Computed values

compound & space group & case & functional & result \\
\hline
TaNb2Al9 & Fmmm & - & r2SCAN+SOC & enthalpy of formation -0.45 eV per atom \\
GaAlBi2 & I-42d & - & PET-MAD-S 1.6 (machine-learned potential) & elastic stiffness c44 31.41 GPa; ν_VRH 0.272; longitudinal wave speed cL in a polycrystal 3.364 km s⁻¹; isotropic aggregate VS 1.883 km s⁻¹; Debye temperature (elastic) 196.0 K \\
Y2In2GaN5 & R-3m & biaxial ε∥ = -1.5%, (10-10) plane & GW (G₀W₀@HSE06) & theoretical minimum direct energy gap 2.511 eV \\
TiAu5 & P-62m & - & r²SCAN & phonon-induced electrical resistivity parallel to the basal plane at 300 K 30.07 μΩ-cm; ρph(300 K) along c 26.05 μΩ-cm; mean free path le of conduction electrons at 300 K 5.098 nm \\
In4SnS3 & I4/mmm & - & HSE06 & theoretical bandgap energy 0.00 eV \\
AuBC4N4 & P-43m & at the lattice parameters of CuBC4N4 & HSE06 & theoretical bandgap energy 5.25 eV \\
ZrTa2C & Cmmm & - & LDA & enthalpy of formation -0.44 eV per atom \\
CoAuBi3 & P21/m & biaxial ε∥ = -1%, (001) plane & PBEsol & lowest optical phonon frequency at Γ (imaginary shown as negative) 33.38 cm^-1 \\
Ba2MgS2Br2 & I4/mmm & - & r²SCAN & lowest optical phonon frequency at Γ (imaginary shown as negative) 53.26 cm^-1; average ε∞ 3.957; directionally averaged long-wavelength refractive index 1.989; extraordinary minus ordinary refractive index -0.024 \\
SrSn3Se4 & Cmmm & - & PET-OMat-S (machine-learned potential) & bulk modulus B0 45 GPa \\
Be3CdSe2Te2 & R3m & - & PBEsol & lowest optical phonon frequency at Γ (imaginary shown as negative) 37.95 cm^-1; average ε∞ 7.241; directionally averaged long-wavelength refractive index 2.691 \\
Ge2Zn3O5 & Cm & - & PBEsol & CBM effective mass 0.61 m_e \\
SrCaBiI & R3m & - & PBEsol & CBM effective mass 0.36 m_e \\
Rb4Li2BiSb & Amm2 & - & r²SCAN & enthalpy of formation -0.58 eV per atom \\
Zr4PdAu & I422 & - & HSE06 & enthalpy of formation -0.44 eV per atom \\
VRuCoSi3 & R3m & under 12 GPa & PBEsol & density of electronic states g(E) within roughly 0.2 eV on either side of the Fermi level 0.690 states/eV per atom \\